Calculated properties

Nb at the coincidence boundary between Ru (0001) and 3C-SiC (111) terminated by Si, area per solute 0.76 nm², supercell with 4:3 surface cells, rotation angle 30°, in-plane strains in SiC of 1.4% and 1.4% by r2SCAN (remark: not checked against measurements; an idealized interface, with no sites tried inside the SiC) → segregation energy at the most stable site, relative to a substitutional site in bulk Ru (negative = favorable segregation) -1.00 eV
Zr at the Σ7 (0001) twist grain boundary in hcp Ru, one solute atom per 1.33 nm² by PBEsol (remark: the same calculation in r2SCAN missed its lab check) → segregation energy at the most stable site, relative to a substitutional site in bulk Ru (negative = favorable segregation) -0.64 eV
sulfur at the coincidence-lattice interface between Ru(0001) and the N-terminated (000-1) face of wurtzite-structure AlN, most open Ru site, solute density 1/0.76 nm⁻², coincidence cell 4:3, twist 30°, ε(AlN) = 0.5%, 0.5% by r2SCAN (remark: not checked against measurements; an idealized interface, with no sites tried inside the AlN) → E_seg relative to a substitutional site in bulk Ru (negative if bound) -2.38 eV
Mn impurity at the coincidence-matched Ru(0001)/bilayer-graphene heterointerface, solute coverage of one atom per 0.82 nm², surface unit cells matched 13:16, relative rotation 13.9°, -1% and -1% strain on graphene by r2SCAN+rVV10 (remark: not checked against measurements; an idealized interface, with no sites tried inside the graphene) → segregation energy at the most stable site, relative to a substitutional site in bulk Ru (negative = favorable segregation) -0.70 eV
Sn impurity at the Ru(0001)/Ti(0001) CSL interface, most compressed Ru site substituted, 1.01 nm² of interface per solute atom, supercell of 16:13 surface unit cells, rotated 13.9°, strain on Ti 2.2% and 2.2% by r2SCAN (remark: not checked against measurements; an idealized interface, with no sites tried inside the Ti) → E_seg relative to a substitutional site in bulk Ru (negative if bound) -0.02 eV
V segregant at the Ti-terminated Ru(0001)/TiN(111) coincidence interface, area per solute 1.01 nm², supercell with 16:13 surface cells, rotation angle 13.9°, in-plane strains in TiN of 0.3% and 0.3% by RPBE (remark: not checked against measurements; an idealized interface, with no sites tried inside the TiN) → segregation energy at the most stable site, relative to a substitutional site in bulk Ru (negative = favorable segregation) -0.12 eV